DFT results

## Cd on Al sites at the Σ9 (221)[1-10] STGB in fcc Al, 1 Cd per 0.48 nm² of GB, tension ⊥ GB, 0 K, fixed lateral cell, 80-site bicrystal, min. lateral size 5.6 Å, GB–GB distance 14 Å
RPBE results
remark: not checked against measurements; the boundary with Cd rearranged before its highest stress; the clean boundary rearranged before its highest stress
change in ideal tensile strength relative to the clean grain boundary: -20.8 %

## Tl on Au sites at the Σ9 (221)[1-10] STGB in fcc Au, 1 Tl per 0.51 nm² of GB, tension ⊥ GB, 0 K, fixed lateral cell, 76-site bicrystal, min. lateral size 5.8 Å, GB–GB distance 13 Å
DFT-PBEsol results
remark: not checked against measurements
change in ideal tensile strength relative to the clean grain boundary: -22.5 %